Computed values

PbHfO3 (space group Amm2) by DFT-PBEsol → energy relative to the Pm-3m structure -28.37 meV/atom
hexagonal YAlO$_3$ by DFT (LDA) (remark: doubtful: it includes the strain energy of another functional's geometry) → energy relative to the Pm-3m structure -9.57 meV/atom